Compound  Space group  Method  Formation energy from the elements [eV atom⁻¹]
RbTl3O2F4  Pmc2_1, #26  r²SCAN+rVV10  -1.79
La2NSe  R-3m  DFT-r2SCAN  -1.88